According to DD-RSH-CAM, the F_N defect in YAl3N4 (space group No. 8) (ordered alloy, Wyckoff position 2a, coordinated by 4 Al at an average distance of 2.02 Å) (remark: this charge state isn't settled) has a nearest-neighbor F-Al distance (charge state +2) of 1.92 Å, a F displacement from the ideal lattice site, charge state +2 of 0.56 Å, a nearest-neighbor F-Al distance (charge state 0) of 1.91 Å and a F displacement from the ideal lattice site, charge state 0 of 1.08 Å.
At the DD-RSH-CAM level, the F_i defect in CuAu-ordered GaAlAs2 (ordered alloy) shows a nearest-neighbor F-Al distance (charge state +1) of 1.72 Å and a nearest-neighbor F-Al distance (charge state -1) of 1.92 Å.
According to DD-RSH-CAM, the F_i defect in MgAl2O4 spinel (remark: the guest may have taken a host atom's site) has a nearest-neighbor F-Al distance (charge state +1) of 1.91 Å.
According to DFT-r2SCAN, the F_As defect in zinc blende AlAs has a nearest-neighbor F-Al distance (charge state +2) of 1.92 Å, a F displacement from the ideal lattice site, charge state +2 of 0.92 Å, a nearest-neighbor F-Al distance (charge state 0) of 1.88 Å and a F displacement from the ideal lattice site, charge state 0 of 1.27 Å.
At the DD-RSH-CAM level, the F_i defect in cubic AlSb shows a nearest-neighbor F-Al distance (charge state +1) of 1.70 Å and a nearest-neighbor F-Al distance (charge state -1) of 1.92 Å.
According to DFT-HSE06, the F_i defect in B3 AlP has a nearest-neighbor F-Al distance (charge state +1) of 1.75 Å and a nearest-neighbor F-Al distance (charge state -1) of 2.08 Å.